Calculated properties

RPBE//r2SCAN+rVV10 run on hydroxylated wurtzite ZnO(0001) (5.6 bridging OH nm⁻²), reaction OH* + phenol → OPh* + H2O (surface group's replacement), A = 1.08 nm² per surface cell (remark: not checked against measurements; no saddle was found; the barrier from the intact adsorbed state is unknown; the polar slab has an unscreened field; the product isn't quite the equation's) finished: energetic span δE, max(E_j − E_i) with state j after state i, desorption included = 0.76 eV